cubic AgAuInNi (F$\bar{4}$3m) by MACE-MPA-0 (machine-learned potential) => C$_{11}$ 112.0 GPa, C$_{12}$ 115.8 GPa, C$_{44}$ 48.07 GPa
hexagonal cesium bifluoride (P6$_{3}$/mmc) by r2SCAN meta-GGA => C$_{11}$ 22.05 GPa, C$_{12}$ 14.82 GPa, C$_{13}$ 14.65 GPa, C$_{33}$ 25.48 GPa, C$_{44}$ -0.65 GPa
TiPd2NiGe2 (P-4m2) by SevenNet-l3i5 (machine-learned potential) => C$_{11}$ 176.6 GPa, C$_{12}$ 145.0 GPa, C$_{13}$ 121.4 GPa, C$_{33}$ 266.4 GPa, C$_{44}$ -9.07 GPa
SrAu3Ga (I4mm) by MACE-MPA-0 (machine-learned potential) => C$_{11}$ 85.59 GPa, C$_{12}$ 37.35 GPa, C$_{13}$ 64.49 GPa, C$_{33}$ 86.47 GPa, C$_{44}$ -21.31 GPa